Compound, Space group, System, Functional, Calculated smallest direct gap [eV], observed
MoSSe, P-3m1, -3% (0001) biaxial strain, HSE06@PBE, 2.265, -
dipotassium oxide (K2O), Fm-3m, -, PBEsol0, 4.835, -
ordered Ge0.5Si2.5N4, Pm, +1% (010) biaxial strain, HSE06@PBE, 5.611, -
Ta2YLaO8, P2, applied [010]–[100] shear of +1.5%, HSE06@PBE, 6.086, -
HfSi3O8, Fmm2, under an applied pressure of 3 GPa, HSE06@PBE, 6.587, -
TaSbO5, I4mm, -, HSE06@PBE, 3.904, -
CdPbS2O6, Pm, +1% [001] uniaxial strain, GLLB-SC, 5.084, -
6H-silicon carbide, P63mc, "initial structure: P63mc, variant 2", DFT (r2SCAN), 3.535, "SiC (cubic, F-43m): smallest direct gap = 6.0 eV (300 K)"
Pb2ZrO6, C222, under an applied pressure of 1.5 GPa, DFT (PBEsol), 1.766, -
Ge3Sc2Se3Te3, C2/m, -0.8% [001] uniaxial strain, GLLB-SC, 1.032, -
Al3AsSb2, P3m1, -2% (10-10) biaxial strain, GW (G0W0@PBE), 1.029, -
PtSn2ZrSe8, C2/m, applied [001]–[010] shear of +1.5%, PBE0, 1.400, -